{"compound": "α-cristobalite SiO₂(101) with 4.9 Q³ silanols/nm²", "system": "Si atom (bonded to 2 H, and to O of the surface) of intact adsorbed SiH2, θ = 0.61 nm⁻²", "method": "HSE06 ΔSCF on r2SCAN+rVV10 geometries", "remark": "not checked against measurements; at best metastable, as a reacted form is lower", "XPS chemical shift of Si 2p3/2 vs. Si bonded to 2 H in SiH₂(g) [eV]": -2.20}
{"compound": "α-Al₂O₃ (0001) (hydroxylated, bridging OH: 15.3 nm⁻²)", "system": "Si atom (in Cl5Si2; bonded to 2 Cl and Si, and to 3 O of the surface) of the adsorbed product of the step O-H* + Si2Cl6 → O-Si(SiCl3)Cl2* + HCl (SiCl3 = trichlorosilyl), θ = 0.73 nm⁻²", "method": "PBEsol ΔSCF on r2SCAN+rVV10 geometries", "remark": "not checked against measurements; the product may have lower forms", "Si 2p3/2 binding energy shift relative to Si bonded to 3 Cl and Si in gas-phase Si₂Cl₆ [eV]": -2.89}